We ran r2SCAN on a Zn atom (bonded to 4 O; 3.96 Å from the defect) at interstitial H (charge -1; as H on metal; nearest metals Zn at 1.6 Å, Zn at 1.8 Å, Ga at 2.5 Å, Zn at 3.1 Å and Zn at 3.3 Å) in a-InGaZnO (In:Ga:Zn = 1:3:6) (remark: not checked against measurements; a learned potential made the glass; usually not the lowest form at this charge; without the cell's charged background, about 0.2 eV higher per unit of positive charge; with the core hole its sign may differ) and found that its Zn 1s XPS binding energy shift (initial-state approximation) referenced to the mean of all Zn sites in the defect-free film is -0.13 eV and its initial-state zinc 1s core-electron binding energy minus that of the same atom without the defect is -0.01 eV. We ran r2SCAN on a Zn atom (bonded to 3 O; to 4 O without the defect; 1.90 Å from the defect) at an O vacancy (charge 0; the missing O was bonded to 1 In and 3 Zn; nearest metals Zn at 1.7 Å, Zn at 1.9 Å, Zn at 2.0 Å, In at 2.6 Å and Zn at 3.1 Å) in amorphous In-Zn oxide (In:Zn = 1:5) (remark: not checked against measurements; a learned potential made the glass; it may ionize in a larger cell; with the core hole its sign may differ) and found that its Zn 1s XPS binding energy shift (initial-state approximation) referenced to the mean of all Zn sites in the defect-free film is 0.56 eV and its initial-state zinc 1s core-electron binding energy minus that of the same atom without the defect is 0.33 eV.